According to r2SCAN+rVV10 on rev-vdW-DF2 geometries, an ordered monolayer of the phosphonic acid C18H39O3P (R-PO(OH)2 → RPO3H* + H*, R = octadecyl, H* on a surface anion) on clean monoclinic ZrO2(001) (3.73 molecules/nm², 1 per cell) (remark: this kind of calculation missed its lab check; such changes were mostly too negative; the surface may rebuild to a lower form; includes a rearrangement of the surface) has a change in work function on coating (the step in the vacuum level, with no band bending) of -1.27 eV.

According to r2SCAN meta-GGA, an O atom (bonded to 3 In and 1 Zn; 3.82 Å from the defect) at an O vacancy (charge +2; the missing O was bonded to 3 In and 1 Zn; nearest metals In at 2.3 Å, In at 2.5 Å, In at 2.6 Å, In at 2.8 Å and Zn at 2.9 Å) in amorphous In-Zn oxide (In:Zn = 2:1) (remark: such values missed their lab check; a learned potential made the glass; includes a lasting rearrangement of the glass) has a quadrupole coupling C_Q of ¹⁷O of 2.50 MHz and a field-gradient asymmetry η of 0.41.

According to LAK on r2SCAN geometries, an O atom (bonded to 2 In and 2 Zn at 1.93 to 2.23 Å) (the higher in coupling of 2 such) in non-crystalline In-Zn oxide of metal composition In:Zn = 1:2 (melt-quench model no. 7, without defects) (remark: such values missed their lab check; a learned potential made the glass; the sign means little, as η is near 1) has a quadrupole coupling C_Q of ¹⁷O of 2.96 MHz.

According to PBEsol on HSE06 geometries, Os on In's site in bixbyite In2O3 (Ia-3) (charge +2, spin 3/2, on the In site with 6 O at a mean 2.18 Å, about S6 symmetry, nucleus: In with 6 O at 2.10 to 2.33 Å, 3.37 Å from the atom with the most spin, mean of 6 alike) (remark: the isotropic part lacks core polarization) has an isotropic ¹¹⁵In hyperfine coupling a of 97.5 MHz and an axial ¹¹⁵In hyperfine coupling b (A∥ = a + 2b) of 3.29 MHz.

At the r2SCAN meta-GGA level, an O atom (bonded to 3 Ga; 2.97 Å from the defect) at an O vacancy (charge +2; the missing O was bonded to 3 Ga; nearest metals Ga at 2.1 Å, Ga at 2.1 Å, Ga at 2.6 Å, Ga at 2.8 Å and Zn at 2.9 Å) in amorphous Ga-Zn oxide (Ga:Zn = 2:1) (remark: not checked against measurements; a learned potential made the glass; without the cell's charged background, about 0.2 eV higher per unit of positive charge; with the core hole its sign may differ) shows an initial-state O 1s binding-energy shift (relative to its element's mean in the defect-free film) of 0.25 eV and an initial-state O 1s binding-energy shift (relative to the same atom without the defect) of 0.28 eV.

At the G0W0@ωB97X-D3(BJ)//ωB97X-D3(BJ) level, gaseous Sc(NH2)(NEtMe)2 (name: amidobis(ethylmethylamido)scandium) (remark: not checked against measurements) shows a binding energy of occupied level 7 (counted from the highest, with levels of like energy grouped) of 12.2 eV, a binding energy of occupied level 8 (counted from the highest, with levels of like energy grouped) of 12.5 eV, a binding energy of occupied level 9 (counted from the highest, with levels of like energy grouped) of 12.8 eV, a binding energy of occupied level 10 (counted from the highest, with levels of like energy grouped) of 13.2 eV, a binding energy of occupied level 11 (counted from the highest, with levels of like energy grouped) of 13.6 eV and a binding energy of occupied level 12 (counted from the highest, with levels of like energy grouped) of 13.6 eV.

At the LAK on r2SCAN geometries level, an O atom (bonded to 3 Ga at 1.83 to 1.93 Å) in non-crystalline In-Ga oxide of metal composition In:Ga = 2:1 (melt-quench model no. 3, without defects) (remark: such values missed their lab check; a learned potential made the glass) shows a quadrupole coupling C_Q of ¹⁷O of 6.52 MHz.

At the ωB97M-V//ωB97X-D3(BJ) level, Sn(CH3)4 + SiH2Cl2 → Sn(CH3)3Cl + SiH2ClCH3 (gas-phase ligand exchange) (remark: not checked against measurements) shows a reaction enthalpy at 298 K of -42.7 kJ/mol, a Gibbs energy of reaction at 100 °C and 1 bar of -48.0 kJ/mol, a Gibbs energy of reaction at 200 °C and 1 bar of -49.5 kJ/mol, a Gibbs energy of reaction at 300 °C and 1 bar of -50.9 kJ/mol and a Gibbs energy of reaction at 400 °C and 1 bar of -52.3 kJ/mol.